Simulation summary

At the HSE06 level, a V_O–2F complex near the o-HfO2(100)/a-SiO2 interface (0.3 Å into the orthorhombic HfO2 from interface 1) (remark: one site in one model; not checked against measurements) shows a passivation energy gain relative to 2 free F atoms (positive = bound), for charge +2 both with and without the added atoms of 5.74 eV, a passivation energy gain relative to 2 free F atoms (positive = bound), for charge 0 both with and without the added atoms of 10.35 eV, a binding energy (positive if bound) relative to 2 free F atoms (Fermi level at the VBM of orthorhombic HfO2) of 5.74 eV, a binding energy (positive if bound) relative to 2 free F atoms (Fermi level at mid-gap of orthorhombic HfO2) of 8.84 eV and a binding energy (positive if bound) relative to 2 free F atoms (Fermi level at the CBM of orthorhombic HfO2) of 8.47 eV. According to HSE06, an O vacancy with added 2 F near the interface of orthorhombic Hf0.5Zr0.5O2(100) on amorphous SiO2 (0.7 Å into the orthorhombic Hf0.5Zr0.5O2 from interface 1) (remark: one site in one model; a lower state of another sort isn't counted; not checked against measurements) has a binding energy (positive if bound) relative to 2 free F atoms (Fermi level at the VBM of orthorhombic Hf0.5Zr0.5O2) of 2.12 eV and a binding energy (positive if bound) relative to 2 free F atoms (Fermi level at mid-gap of orthorhombic Hf0.5Zr0.5O2) of 7.69 eV. According to HSE06, a V_O–2F complex near the o-Hf0.5Zr0.5O2(100)/a-Al2O3 interface (0.0 Å into the amorphous Al2O3 from interface 1) (remark: one site in one model; not checked against measurements) has a passivation energy gain relative to 2 free F atoms (positive = bound), for charge 0 both with and without the added atoms of 11.54 eV, a passivation energy gain relative to 2 free F atoms (positive = bound), for charge -1 both with and without the added atoms of 11.39 eV, a passivation energy gain relative to 2 free F atoms (positive = bound), for charge -2 both with and without the added atoms of 11.81 eV and a binding energy (positive if bound) relative to 2 free F atoms (Fermi level at the CBM of orthorhombic Hf0.5Zr0.5O2) of 11.65 eV.